Simulation summary

compound & system & method & remark & Co 2p3/2 core-level binding energy (CLBE, Fermi-level reference, aligned to one measured peak) [eV] \\
\hline
clean Co(0001) & surface Co atom (bonded to 9 Co, and to O of the adsorbate; 0.2 Å above the adsorbate-free surface's top heavy atom; one of 6 alike) beside reacted MeSO3H (split into CH3O2S (on Co) and OH (on Co)), surface concentration Γ = 1.19 nm⁻² & PBEsol ΔSCF on r²SCAN+rVV10 geometries & its lab check passed, but had no case like this; its calibration, in a metal, may not carry over; other products may be lower; about the mean of a spin-split line & 778.16 \\
CoSi₂(111) (bare, Si-Co-Si termination) & surface Co atom (bonded to 7 Si, and to B of the adsorbate; 0.5 Å below the adsorbate-free surface's top heavy atom) beside reacted BCl3 (split into BCl2 (on Co and Si) and Cl (on Co and Si)), surface concentration Γ = 0.91 nm⁻² & r²SCAN ΔSCF on r²SCAN+rVV10 geometries & its lab check passed, but had no case like this; its calibration, in a metal, may not carry over; other products may be lower & 778.85 \\